DFT (r2SCAN) gives a Ga atom (bonded to 4 O; 3.95 Å from the defect) at an O vacancy holding two H (charge 0; as two H on metals; the missing O was bonded to 1 Ga and 2 Zn; nearest metals Zn at 1.5 Å, Zn at 2.7 Å, Zn at 2.8 Å, Zn at 3.5 Å and Ga at 3.5 Å) in InGaZnO4 in the amorphous phase (remark: such values missed their lab check; a learned potential made the glass; the structure isn't a minimum in HSE06; includes a lasting rearrangement of the glass) a quadrupole coupling C_Q of ⁷¹Ga of -14.9 MHz and a field-gradient asymmetry η of 0.76.
r²SCAN+rVV10 gives (3-aminopropyl)triethoxysilane adsorbed on amorphous SiO2 with 4.1 F per nm² (molecular adsorption, coverage 0.69 nm⁻²) (remark: not checked against measurements; one small patch, and a learned potential made the glass; the surface is metastable, as it has a lower form) an adsorption energy (negative if bound) of -1.29 eV.